Simulation summary

According to PBEsol+DMFT, YMn2Si2 [I4/mmm] has a long-time d-shell moment in the paramagnet (maximum over sites) of 1.808 Bohr magnetons and a maximum instantaneous local moment of a d shell of 2.533 Bohr magnetons. At the PBEsol+DMFT level, MoMn2Al [Fm-3m] (-4.5% (001) biaxial strain) shows a long-time d-shell moment in the paramagnet (maximum over sites) of 1.461 Bohr magnetons, a maximum instantaneous local moment of a d shell of 2.458 Bohr magnetons and a QP mass enhancement of 2.817. According to PBEsol+DMFT, MnInNO [Pmc21] (remark: not the ground state) has a long-time d-shell moment in the paramagnet (maximum over sites) of 4.758 Bohr magnetons and a maximum instantaneous local moment of a d shell of 4.784 Bohr magnetons. According to PBEsol+DMFT, TiV2Mn3 [P4/mmm] has a long-time d-shell moment in the paramagnet (maximum over sites) of 0.339 Bohr magnetons, a maximum instantaneous local moment of a d shell of 2.039 Bohr magnetons and a QP mass enhancement of 1.422. According to PBEsol+DMFT, NbMoN [P4/nmm] has a long-time d-shell moment in the paramagnet (maximum over sites) of 0.042 Bohr magnetons, a maximum instantaneous local moment of a d shell of 1.724 Bohr magnetons and a QP mass enhancement of 1.098. At the PBEsol+DMFT level, W2MoGeC4 [P3m1] shows a long-time d-shell moment in the paramagnet (maximum over sites) of 0.197 Bohr magnetons, a maximum instantaneous local moment of a d shell of 1.763 Bohr magnetons and a QP mass enhancement of 1.071. At the PBEsol+DMFT level, KCoO2 [P4/nmm] (under biaxial strain of +2% in the (001) plane, other dimensions fixed) (remark: not the ground state) shows a long-time d-shell moment in the paramagnet (maximum over sites) of 3.675 Bohr magnetons and a maximum instantaneous local moment of a d shell of 3.711 Bohr magnetons. At the PBEsol+DMFT level, BVO4 [I41/amd] shows a long-time d-shell moment in the paramagnet (maximum over sites) of 0.000 Bohr magnetons and a maximum instantaneous local moment of a d shell of 1.464 Bohr magnetons. According to PBEsol+DMFT, MgMn2O3 [Immm] (constrained to the MgCu2O3 lattice) has a long-time d-shell moment in the paramagnet (maximum over sites) of 4.812 Bohr magnetons and a maximum instantaneous local moment of a d shell of 4.830 Bohr magnetons. At the PBEsol+DMFT level, ferroelectric LN [R3c] (under biaxial strain of +2% in the (0001) plane, other dimensions fixed) shows a long-time d-shell moment in the paramagnet (maximum over sites) of 0.014 Bohr magnetons and a maximum instantaneous local moment of a d shell of 1.361 Bohr magnetons. At the PBEsol+DMFT level, TiRu2P2 [I4/mmm] shows a long-time d-shell moment in the paramagnet (maximum over sites) of 0.298 Bohr magnetons, a maximum instantaneous local moment of a d shell of 1.648 Bohr magnetons and a QP mass enhancement of 1.258. According to PBEsol+DMFT, MgMnNi4Au2N2 [I4/mmm] (remark: not the ground state) has a long-time d-shell moment in the paramagnet (maximum over sites) of 3.448 Bohr magnetons and a maximum instantaneous local moment of a d shell of 3.624 Bohr magnetons. At the PBEsol+DMFT level, HfTiAl2 [P4/mmm] shows a long-time d-shell moment in the paramagnet (maximum over sites) of 0.303 Bohr magnetons, a maximum instantaneous local moment of a d shell of 1.641 Bohr magnetons and a QP mass enhancement of 1.185. According to PBEsol+DMFT, CoB [Pnma] (-1.5% biaxial strain in the (010) plane) has a long-time d-shell moment in the paramagnet (maximum over sites) of 0.000 Bohr magnetons, a maximum instantaneous local moment of a d shell of 1.396 Bohr magnetons and a QP mass enhancement of 1.270. At the PBEsol+DMFT level, Mg3MoP4 [Pmn21] (+0.5% [100] uniaxial strain) shows a long-time d-shell moment in the paramagnet (maximum over sites) of 0.056 Bohr magnetons and a maximum instantaneous local moment of a d shell of 1.746 Bohr magnetons. According to PBEsol+DMFT, Ti4NbCo5 [P4/mmm] (at 4.5 GPa) has a long-time d-shell moment in the paramagnet (maximum over sites) of 0.579 Bohr magnetons, a maximum instantaneous local moment of a d shell of 1.760 Bohr magnetons and a QP mass enhancement of 1.705. At the PBEsol+DMFT level, SrPd2Pt2Ag [Imm2] shows a long-time d-shell moment in the paramagnet (maximum over sites) of 0.035 Bohr magnetons, a maximum instantaneous local moment of a d shell of 0.665 Bohr magnetons and a QP mass enhancement of 1.029. At the PBEsol+DMFT level, Nb3CrC4 [Pm-3m] (+1% (001) biaxial strain) shows a long-time d-shell moment in the paramagnet (maximum over sites) of 1.794 Bohr magnetons and a maximum instantaneous local moment of a d shell of 2.520 Bohr magnetons. At the PBEsol+DMFT level, TiPtSi [Pnma] shows a long-time d-shell moment in the paramagnet (maximum over sites) of 0.091 Bohr magnetons, a maximum instantaneous local moment of a d shell of 1.631 Bohr magnetons and a QP mass enhancement of 1.155. According to PBEsol+DMFT, TaRh3 [P63/mmc] has a long-time d-shell moment in the paramagnet (maximum over sites) of 0.074 Bohr magnetons, a maximum instantaneous local moment of a d shell of 1.263 Bohr magnetons and a QP mass enhancement of 1.126. At the PBEsol+DMFT level, VW2CN2 [C2] (under 5 GPa) shows a long-time d-shell moment in the paramagnet (maximum over sites) of 0.118 Bohr magnetons, a maximum instantaneous local moment of a d shell of 1.699 Bohr magnetons and a QP mass enhancement of 1.126. According to PBEsol+DMFT, Na2Fe2OS2 [I4/mmm] has a long-time d-shell moment in the paramagnet (maximum over sites) of 3.556 Bohr magnetons and a maximum instantaneous local moment of a d shell of 3.608 Bohr magnetons. At the PBEsol+DMFT level, TiF (titanium monofluoride) [R-3m] (+1% (0001) biaxial strain) shows a long-time d-shell moment in the paramagnet (maximum over sites) of 0.064 Bohr magnetons, a maximum instantaneous local moment of a d shell of 1.552 Bohr magnetons and a QP mass enhancement of 1.252. According to PBEsol+DMFT, Cu3Au-type CrPt3 (+1.5% (110) biaxial strain) has a long-time d-shell moment in the paramagnet (maximum over sites) of 3.619 Bohr magnetons and a maximum instantaneous local moment of a d shell of 3.842 Bohr magnetons.